When a Na_Hf center (site 1 of 2) in Hf5TiN6 (R32) (1 of 20 replaced) is calculated with r2SCAN, the lattice parameter a is 5.391 Å, the cell parameter along the c axis is 16.17 Å, the average nearest-neighbor distance at the 6-coordinate dopant site is 2.331 Å and the relative variation of the volume per atom is 0.031 %.